First-principles data

| Compound | Symmetry | Case | Theory | Remark | Change in relaxed ideal work of fracture per W atom (energy at the new surface minus that in the bulk, negative if embrittling) [eV] | Change in relaxed work of separation ΔW_sep/W_sep,0 relative to the pure crystal [%] |
|---|---|---|---|---|---|---|
| Rh | Fm-3m | cleavage through a sheet of W on Rh sites in the (111) plane, 4.0 W per nm² or 1 per 4 primitive cells of the plane, neutral cell, cut between atomic planes 2.19 Å apart | RPBE on rescaled r2SCAN geometries | the same calculation in r2SCAN missed its lab check; may be of another magnetic state | 0.62 | 10.6 |